Calculated properties

SrInAs [P3m1] by r2SCAN+rVV10 -> mean Sr Bader volume 21.3 Å^3, mean In Bader volume 32.7 Å^3, mean As Bader volume 35.0 Å^3
Cs3Bi3SnS8 [R-3m] by r2SCAN+rVV10 -> mean Cs Bader volume 36.4 Å^3, mean Bi Bader volume 22.4 Å^3, mean Sn Bader volume 15.1 Å^3, mean S Bader volume 31.3 Å^3
YAu2Al [P63/mmc] by r²SCAN -> mean Y Bader volume 14.9 Å^3, mean Au Bader volume 27.3 Å^3, mean Al Bader volume 10.7 Å^3
BaSn2Cl6 [C2/m] by r2SCAN+rVV10 -> mean Ba Bader volume 26.9 Å^3, mean Sn Bader volume 26.1 Å^3, mean Cl Bader volume 30.9 Å^3